First-principles data

Formula  System  Theory  Remark  Number of contacts per unit area between film Al and electrode Mo atoms [per nm²]  d_min(Al_film–Mo_electrode) [Å]  Interatomic distance averaged over Al(film)···Mo(electrode) contacts [Å]
shorted MIM capacitor with a wurtzite Al0.86B0.14N(0001) dielectric and Mo(111) electrodes  8 cation planes thick, ordered alloy with zigzag chains of the rarer cation, bcc Mo strained to fit the film, abrupt single-domain model, at the interface that the polarization points away from  r2SCAN+rVV10  not checked against measurements  16.1  2.83  2.98
a shorted capacitor of wurtzite Al0.67Sc0.33N (0001) between Mo(110) electrodes  8 cation planes thick, ordered alloy with zigzag chains of the rarer cation, bcc Mo strained to fit the film, single domain, with 1/3 F added for each outermost cation at its top interface, polarized toward the top interface, at the interface that the polarization points toward  r2SCAN+rVV10  not checked against measurements  7.2  2.92  3.05